monoclinic ordered AlP0.5As0.5 (space group P2_1/m, no. 11), keeping the Ga2PAs lattice / evGW0@r²SCAN / calculated E_g^dir 0.933 eV
K2Te (space group Fm-3m), +3% uniaxial strain along [001] / HSE / calculated E_g^dir 2.900 eV / strain energy 2.399 meV/atom / applied uniaxial stress (σ > 0 for tension) 0.584 GPa